Simulation summary

[DFT-LDA] IrRhAl4 (I4/mmm), neutral point defect N_i, 24-atom cell, μi = μi(pure element) (remark: doubtful: it includes the strain energy of another functional's geometry): energy of formation = -1.8 eV
[PET-MAD-S 1.6 (machine-learned potential)] TaMoC2 (P-6m2), neutral point defect V_Mo, 36-atom cell, μi = μi(pure element): energy of formation = 5.7 eV
[DFT (PBEsol)] ZrSiC2 (R3m), neutral point defect V_Si, 64-atom cell, μi = μi(pure element): energy of formation = 6.9 eV
[PET-MAD-S 1.6 (machine-learned potential)] rock salt lead monosulfide, neutral point defect V_Pb, in the lead-rich limit, using a cell of 32 atoms: energy of formation = 2.1 eV
[DFT (PBE)] CaLaCu4Ge4 (C2/m), neutral Cu interstitial, 30-atom cell, from the pure elements: energy of formation = 1.6 eV
[PET-OMat-S (machine-learned potential)] sodium acid fluoride (I4/mcm), neutral point defect V_Na, 32-atom cell, μi = μi(pure element): energy of formation = 5.2 eV
[DFT (PBEsol)] CuInSe2 (P-4m2), neutral In vacancy, 32-atom cell, from the pure elements: energy of formation = 2.4 eV
[MS2] Mg2GeSiO6 (R3), neutral Ge-on-Mg antisite (site 1 of 2), 40-atom cell, from the pure elements (remark: doubtful: it includes the strain energy of another functional's geometry): energy of formation = 5.4 eV
[LAK] dipalladium silicide (Pnma), neutral point defect Pd_Si, in the palladium-rich limit, using a cell of 24 atoms (remark: doubtful: it includes the strain energy of another functional's geometry): energy of formation = 0.8 eV
[DFT (PBEsol)] LaBi2FeO6 (R3), neutral point defect V_Bi (3-fold site), 30-atom cell, μi = μi(pure element) (remark: doubtful): energy of formation = 2.7 eV
[PET-MAD-S 1.6 (machine-learned potential)] Nb5C2N3 (P-6m2), neutral point defect V_N (site 2 of 2), 40-atom cell, μi = μi(pure element): energy of formation = 3.8 eV
[DFT-LDA] Hg2SSe (P3m1), neutral point defect V_Se, (0001) biaxial strain ε = -0.75%, 36-atom cell, relative to the pure elements (remark: doubtful: it includes the strain energy of another functional's geometry): energy of formation = 2.0 eV
[r2SCAN meta-GGA] tantalum diarsenide (C2/m), neutral point defect V_Ta, in the arsenic-rich limit, using a cell of 36 atoms: energy of formation = 2.7 eV
[MACE-MPA-0+D3(BJ) (machine-learned potential)] beta-anhydrous magnesium chloride (P-3m1), neutral point defect Li_i, in the magnesium-rich limit, using a cell of 27 atoms: energy of formation = -1.3 eV
[DFT-LDA] TaMoS3Te (P3m1), neutral point defect Ta_i, 24-atom cell, μi = μi(pure element) (remark: doubtful: it includes the strain energy of another functional's geometry): energy of formation = -0.7 eV
[DFT-LDA] AlNbCSi (R3m), neutral Si-on-Al antisite, 28-atom cell, from the pure elements (remark: doubtful: it includes the strain energy of another functional's geometry): energy of formation = 0.4 eV
[r2SCAN+rVV10] Ag2Li4BiSb (P4/nmm), neutral Bi-on-Sb antisite, 32-atom cell, from the pure elements (remark: doubtful: it includes the strain energy of another functional's geometry): energy of formation = 0.4 eV
[PET-OMat-S (machine-learned potential)] SnSi4C5 (R3m), neutral point defect V_C (site 4 of 5), 40-atom cell, μi = μi(pure element): energy of formation = 2.7 eV
[PBE+D3] MgCd2Zn3O6 (Cm), neutral point defect Cd_Zn (site 1 of 3), 36-atom cell, μi = μi(pure element) (remark: doubtful: it includes the strain energy of another functional's geometry): energy of formation = 1.3 eV
[DFT (PBE)] Ge2Si3 (Cm), neutral point defect V_Si (next to 1 Ge and 3 Si), in the silicon-rich limit, using a cell of 30 atoms (remark: doubtful: it includes the strain energy of another functional's geometry): energy of formation = 2.2 eV
[PET-MAD-S 1.6 (machine-learned potential)] TaMoS4 (P-6m2), neutral Mo vacancy, 24-atom cell, from the pure elements (remark: doubtful: it includes the strain energy of another functional's geometry): energy of formation = 6.5 eV
[PBEsol+D3] Al4PAsSb2 (R3m), neutral point defect V_As, 32-atom cell, μi = μi(pure element) (remark: doubtful: it includes the strain energy of another functional's geometry): energy of formation = 3.8 eV
[DFT (PBE)] TiMoC2 (R-3m), neutral C vacancy, 28-atom cell, from the pure elements: energy of formation = -0.4 eV
[DFT (PBEsol)] CaMn2Te3 (P-3m1), neutral Te vacancy (next to 3 Ca and 3 Mn), 24-atom cell, from the pure elements (remark: not the ground state): energy of formation = 2.9 eV
[SCAN] MgSiP2O8 (Amm2), neutral P vacancy (site 1 of 2), 24-atom cell, from the pure elements (remark: doubtful: it includes the strain energy of another functional's geometry): energy of formation = 10.0 eV
[DFT (PBEsol)] NbVN2 (Pmma), neutral point defect v_N (next to 2 Nb and 4 V), 32-atom cell, μi = μi(pure element) (remark: doubtful: it includes the strain energy of another functional's geometry): energy of formation = 3.3 eV
[MACE-MPA-0 (machine-learned potential)] BST 50/50 (R3m), neutral point defect V_Ti (site 1 of 2), 30-atom cell, μi = μi(pure element): energy of formation = 13.5 eV
[PET-MAD-S 1.6+D3(BJ) (machine-learned potential)] Al4PAs2Sb (P-42m), neutral point defect V_As, 64-atom cell, μi = μi(pure element): energy of formation = 3.5 eV
[DFT (PBEsol)] Ga3AlO6 (Cm), neutral point defect Ga_Al, 40-atom cell, μi = μi(pure element): energy of formation = 2.9 eV
[r2SCAN meta-GGA] TiTaSi2 (P-6m2), neutral point defect V_Si, 36-atom cell, μi = μi(pure element) (remark: doubtful): energy of formation = 1.4 eV
[PET-OMat-S+D3(BJ) (machine-learned potential)] W2Mo2SSe7 (P3m1), neutral Se vacancy (site 4 of 7), 36-atom cell, from the pure elements: energy of formation = 3.4 eV
[DFT (PBEsol)] Pd3AuSn2 (P-3m1), neutral point defect V_Pd (14-fold site), 36-atom cell, μi = μi(pure element): energy of formation = 0.8 eV